Calculated properties

Q: What does r²SCAN give for FrF₂ (space group I4/mmm)?
A: The electron density-of-states effective mass is 27 m0, the electron effective density of states (Nc) at room temperature is 3.5e+21 cm^-3, the energy of the next same-spin conduction band above the lowest conduction band is 4.74 eV, the hole eff. mass is 13 m0, the valence band DOS mass is 12 m0 and the effective DOS N_v (T = 300 K) is 1.1e+21 cm^-3.

Q: What does r2SCAN+rVV10 shifted to the HSE06 gap give for Ga₄GeSb₂Se (space group I4̄2m)?
A: The computed absorption onset relative to the band gap is 0.08 eV, the energy at which direct absorption first reaches 10 per micrometre is 1.92 eV, the direct absorption coefficient at 589 nm is 23 per μm and the ideal solar cell efficiency for a 0.5 μm thick absorber with direct absorption only is 22.0 %.

Task: estimate the r²SCAN result for IrBiAs (space group P2₁/c).
Answer: atomic volume 21.2 Å3/atom

Task: estimate the r²SCAN result for Rb₂MgCdF₆ (space group Fm3̄m).
Answer: atomic volume 15.1 Å3/atom

Task: estimate the r²SCAN result for Y₅NbN₆ (space group C2/m).
Answer: unscreened free-electron (Drude) plasma energy 4.36 eV, minimum unscreened ħω_p over polarizations 4.26 eV, energy of the lowest-lying plasmon 13.51 eV, solar absorptance α_s (opaque) 56 %, daylight transmittance of a 10 nm film 80 % and hyperbolic window width 0.00 eV

Q: What does r2SCAN+rVV10 give for SrAgSb₂ (space group Pnma)?
A: The atomic volume is 27.9 Å3/atom.

Task: estimate the r²SCAN result for TiTaWRh (space group F4̄3m).
Answer: n(Rh 4d) per atom summed over filled states 8.1 and occupied Rh 4d band centre relative to E_F -3.64 eV

Q: What does r²SCAN give for FeTc₃O₁₂ (space group R3c)?
A: The avg. Bader vol. (Fe) is 7.4 Å³, the avg. Bader vol. (Tc) is 11.3 Å³ and the avg. Bader vol. (O) is 17.9 Å³.

Q: What does r²SCAN give for Ta4Nb5Au (space group P4/mmm)?
A: The R(450 nm) is 49 %, the R(550 nm) is 55 %, the R(633 nm) is 62 % and the R(650 nm) is 64 %.

Q: What does r²SCAN give for KGdP₄O₁₂ (space group C2/c)?
A: The C46 is 7.9 GPa.

Task: estimate the r²SCAN result for AgZn3 (space group Cmcm).
Answer: atomic volume 14.9 Å3/atom

Task: estimate the r²SCAN result for M'-type dysprosium orthotantalate.
Answer: n(Dy 5d) per atom summed over filled states 1.1, mean energy of the filled dysprosium 5d states measured from the valence band edge -2.86 eV, n(Ta 5d) per atom summed over filled states 2.3, mean energy of the filled tantalum 5d states measured from the valence band edge -3.51 eV, n(O 2p) per atom summed over filled states 4.9 and mean energy of the filled oxygen 2p states measured from the valence band edge -2.16 eV

Q: What does r²SCAN give for 4H-BaRuO3 (space group P63/mmc)?
A: The DOS at the Fermi level is 0.33 per eV per atom.

Q: What does r2SCAN+rVV10 give for LaYbSe3 (space group Cmcm)?
A: The bulk modulus is 64 GPa.

Task: estimate the r²SCAN result for AgPdRhO₄ (space group Imma).
Answer: V_zz at the Ag nucleus 0.46 ×10²¹ V/m², (V_xx − V_yy)/V_zz at the Ag site 0.42, V_zz at the Rh nucleus 2.65 ×10²¹ V/m² and (V_xx − V_yy)/V_zz at the Rh site 0.03

Task: estimate the r²SCAN result for TiAgZn₂ (space group Fm3̄m).
Answer: n(Ti 3d) per atom summed over filled states 3.4, occupied Ti 3d band centre relative to E_F -1.61 eV, n(Ag 4d) per atom summed over filled states 9.8, occupied Ag 4d band centre relative to E_F -5.50 eV, n(Zn 3d) per atom summed over filled states 9.9 and occupied Zn 3d band centre relative to E_F -7.77 eV